Formula; System; Theory; Remark; Result
V_O filled by two H in amorphous Ga-Zn-O, Ga:Zn = 5:1; mean of the values at the individual sites; HISS + transition-state theory with r2SCAN prefactors; "a learned potential made the glass; not checked against measurements"; "log10 of the lowest-barrier reaction rate (per second) from two H on metals to one H on metal and a hydroxyl at 100 °C in charge state 0 -7.8; log10 of the lowest-barrier reaction rate (per second) from two H on metals to one H on metal and a hydroxyl at 250 °C in charge state 0 -1.8; log10 of the lowest-barrier reaction rate (per second) from two H on metals to one H on metal and a hydroxyl at 400 °C in charge state 0 1.6"
the reaction SiCl2OC(CH3)(CHC(CH3)(O))* → acac* + SiCl2* on Si-terminated PtSi(011) (axes b < a < c); acac: acetylacetonate; r2SCAN+rVV10//rev-vdW-DF2; not checked against measurements; reaction energy for separately adsorbed reactants and products 1.00 eV